crystal, case, theory, remark, result
"fluorinated monoclinic HfO2(001), with 7.6 bridging F per nm², then modified (added HF: 5.7 per nm²)", "recoil ejection of H2O from the surface, outward momentum normal to the surface imparted to the entire H₂O moiety, attached via 1 O–Hf bond with its O lying 0.31 Å beneath the topmost atom, 1.06 nm² simulation cell, 0 K", HSE06 on r2SCAN geometries, not checked against measurements, frozen-atom removal energy (to take neutral H2O far away with every atom frozen) 1.55 eV
"aluminum (100) (clean starting surface, added chlorine coverage 3.1 nm⁻²)", "recoil ejection of AlCl from the surface, kick along the outward normal to the group fragment of 1 Al and 1 Cl as a whole with ligands that it shared with its neighbours, which has 6 Al-Al and 1 Cl-Al bonds to the surface and whose Al lies 3.98 Å below the highest atom, 1.27 nm² cell at 0 K", PBEsol on r2SCAN geometries, the same calculation in r2SCAN missed its lab check on differences between elements' cohesive energies, frozen-atom removal energy (to take neutral fragment of 1 Al and 1 Cl far away with every atom frozen) 3.30 eV
"chlorinated α-Al2O3(0001), with 5.1 terminal Cl and 5.1 bridging OH per nm²", "recoil ejection of AlCl from the surface, kick along the outward normal to the group fragment of 1 Al and 1 Cl as a whole, which has 3 Al-O bonds to the surface and whose Al lies 2.09 Å below the highest atom, 1.37 nm² cell at 0 K", PBEsol on r2SCAN geometries, not checked against measurements, frozen-atom removal energy (to take neutral fragment of 1 Al and 1 Cl far away with every atom frozen) 10.71 eV
"molybdenum (100) (clean starting surface, added fluorine coverage 20.2 nm⁻²)", "recoil ejection of F from the surface, T = 0 K, cell area A = 0.79 nm², outward recoil ⊥ surface, outermost F bound to 1 surface Mo", r2SCAN+rVV10 on r2SCAN geometries, the same calculation in r2SCAN missed its lab check on differences between elements' cohesive energies; may be of another electronic state than r2SCAN's; not converged with the k-mesh, frozen-atom removal energy (to take neutral F far away with every atom frozen) 6.06 eV
H-passivated Si(111) (one H per top Si) with 10.4 per nm² of supplementary H, "recoil ejection of H from the surface, T = 0 K, cell area A = 1.15 nm², outward recoil ⊥ surface, outermost H bound to 1 surface Si", HSE06 on r2SCAN geometries, the same calculation in r2SCAN missed its lab check on differences between elements' cohesive energies, frozen-atom removal energy (to take neutral H far away with every atom frozen) 3.65 eV